Computed values

* SiO2 with an amorphous structure, one Xe atom: transition-state theory on r²SCAN on r²SCAN+rVV10 geometries (remark: not checked against measurements; a learned potential made the glass; uncertain by an order of magnitude or more; a real film may be far more permeable) 5-cell median of log₁₀ permeability at 25 °C in the dilute limit, with permeability in mol·m/(m²·s·Pa) -62.5, 5-cell median of log₁₀ permeability at 200 °C in the dilute limit, with permeability in mol·m/(m²·s·Pa) -44.8, 5-cell median of log₁₀ permeability at 400 °C in the dilute limit, with permeability in mol·m/(m²·s·Pa) -35.8, 5-cell median of log₁₀ permeability at 900 °C in the dilute limit, with permeability in mol·m/(m²·s·Pa) -26.7
* p-OSG (SiCOH) with 2 CH3 per 3 Si (cell composition Si27C18O45H54), one He atom, bottleneck of one cell, d(center–nearest atom) = 2.95 Å in the unperturbed host, guest–host d_min = 2.96 Å for He···H: transition-state theory on r²SCAN+rVV10 (remark: not checked against measurements; the glass is a bond-switching model; may be far too high, as there is hardly a barrier; uncertain by an order of magnitude or more; a real film may be far more permeable) log_10 of the 25 °C dilute-gas permeability through that cell, expressed in mol s⁻¹ m⁻¹ Pa⁻¹ -11.9, log_10 of the 200 °C dilute-gas permeability through that cell, expressed in mol s⁻¹ m⁻¹ Pa⁻¹ -11.8, log_10 of the 400 °C dilute-gas permeability through that cell, expressed in mol s⁻¹ m⁻¹ Pa⁻¹ -11.8
* amorphous hydrogenated carbon (a-C:H) containing 36 at.% hydrogen (C96H54 model), one CO2 molecule: transition-state theory on r²SCAN+rVV10 (remark: not checked against measurements; the glass is a bond-switching model; may hold only below about 10^4 Pa; for the intact gas, which may also react with the glass; uncertain by an order of magnitude or more; a real film may be far more permeable) 5-cell median of log₁₀ permeability at 25 °C in the dilute limit, with permeability in mol·m/(m²·s·Pa) -48.0
* amorphous SiOCN (hydrogen content 11 at.%, cell composition Si40O40N18C10H14), one CH4 molecule, at one cell's bottleneck, in a ring of 8 Si, 1 C, 2 N and 5 O atoms, centred 2.04 Å from the nearest atom of the undisturbed glass, closest contact H to H 1.89 Å: transition-state theory on r²SCAN+rVV10 (remark: not checked against measurements; the glass is a bond-switching model; may hold only below about 10^5 Pa; uncertain by an order of magnitude or more; a real film may be far more permeable) log_10 of the 25 °C dilute-gas permeability through that cell, expressed in mol s⁻¹ m⁻¹ Pa⁻¹ -26.1
* Si4O5N2 with an amorphous structure, one He atom, passing through a ring of 7 Si, 3 N and 4 O at one periodic cell's bottleneck, centred 2.21 Å from the nearest atom of the undisturbed structure, closest contact 2.33 Å between He of the gas and O of the glass: transition-state theory on r²SCAN+rVV10 (remark: not checked against measurements; a learned potential made the glass; uncertain by an order of magnitude or more; a real film may be far more permeable) log_10 of the 25 °C dilute-gas permeability through that cell, expressed in mol s⁻¹ m⁻¹ Pa⁻¹ -16.8, log_10 of the 200 °C dilute-gas permeability through that cell, expressed in mol s⁻¹ m⁻¹ Pa⁻¹ -15.4, log_10 of the 400 °C dilute-gas permeability through that cell, expressed in mol s⁻¹ m⁻¹ Pa⁻¹ -14.7, log_10 of the 900 °C dilute-gas permeability through that cell, expressed in mol s⁻¹ m⁻¹ Pa⁻¹ -13.9